formula & space group & case & theory & remark & mean outward displacement of first-shell atoms from the defect site [Å] & maximum displacement of a host atom from its unrelaxed position [Å] \\
\hline
Tl2Hg3Se4 & C2/c & neutral Hg-on-Tl antisite, 36-atom cell & DFT-r2SCAN & - & -0.055 & 0.219 \\
NbTaAl₂O₈ & C2 & neutral Va_Al (site 1 of 2), 24 atoms per supercell & DFT-r2SCAN & - & 0.081 & 0.149 \\
CdKCO₃F & P6̄c2 & neutral Va_Cd, 42 atoms per supercell & DFT-r2SCAN & - & 0.330 & 0.472 \\
Mg2CrCo3S8 & R-3m & neutral Mg vacancy, 28-atom cell & DFT-r2SCAN & not the ground state & -0.074 & 0.191 \\
Hf3Rh2In3 & P31m & neutral In vacancy, 48-atom cell & DFT-r2SCAN & - & -0.008 & 0.084 \\
Hf2Sn2S7Se & Pm & neutral Se-on-Sn antisite (next to 6 S), 24-atom cell & r²SCAN+D3(BJ) & - & -0.044 & 0.110 \\
Sc4Cu2ZnAl & R-3m & neutral Zn vacancy, 32-atom cell & DFT-r2SCAN & - & -0.046 & 0.094 \\
Ni₇Sc₃P₄ & C2/m & neutral Va_Ni (site 4 of 4), 28 atoms per supercell & DFT-r2SCAN & - & -0.016 & 0.098 \\
Al₈Cu₂Ni₃Rh₃ & P4/mmm & neutral Cu_Rh (site 1 of 3), 32 atoms per supercell & DFT-r2SCAN & - & -0.011 & 0.016 \\
TiCa₆O₈ & Fm3̄m & neutral Ti_Ca, 30 atoms per supercell & DFT-r2SCAN & - & -0.129 & 0.158 \\
InSc₄Y₃N₈ & P4̄m2 & neutral Va_Sc (site 1 of 3), 32 atoms per supercell & DFT-r2SCAN & - & 0.205 & 0.228 \\
BiAt & C2/m & neutral Va_At (site 2 of 2), 24 atoms per supercell & r²SCAN+D3(BJ) & - & -0.140 & 0.392 \\
Ti₄Si₂CN & P3̄m1 & neutral N_C, 32 atoms per supercell & DFT-r2SCAN & - & -0.009 & 0.012 \\
Sr₄Ba₅ & I4/mmm & neutral Va_Sr, 27 atoms per supercell & DFT-r2SCAN & - & -0.003 & 0.211 \\
RhKRb₂Cl₆ & P3̄m1 & neutral Va_Cl, 30 atoms per supercell & DFT-r2SCAN & - & -0.034 & 0.271 \\
NiRhIrHf & Pmmm & neutral Rh_Ni, 32 atoms per supercell & DFT-r2SCAN & - & 0.020 & 0.031 \\